Calculated properties

When PbPuV2O8 [C2/m] is calculated with r2SCAN+U, the average volume of lead atoms by Bader partitioning is 22.2 Å^3, the average volume of plutonium atoms by Bader partitioning is 16.5 Å^3, the average volume of vanadium atoms by Bader partitioning is 7.7 Å^3 and the average volume of oxygen atoms by Bader partitioning is 17.3 Å^3.
We ran r2SCAN on NiTe [R3m] and found that its average volume of nickel atoms by Bader partitioning is 12.6 Å^3 and its average volume of tellurium atoms by Bader partitioning is 25.6 Å^3.